First-principles data

Crystal & System & Functional & Zero-point energy [kJ/mol] & Coordination number of Fe \\
\hline
aqueous [Fe(C6H4O2)2]²⁻ & square planar, quintet, ligand bound by 4 phenolic O; ligand, in any protonation state: catecholate & B3LYP-D4/C-PCM with no outer waters & 451.0 & 4 \\